[r2SCAN] θ-Ga2Cu, Zn-for-Cu substitution (Zn(Cu)), 1 in 8: DOS near EF (about ±0.4 eV) = 0.251 states/eV per atom
[PET-OMAD-S (machine-learned potential)] Y2Au4ZnGa3 in P-4m2, neutral Ga vacancy (5-fold site), 30-atom cell, from the pure elements: E_f = 1.46 eV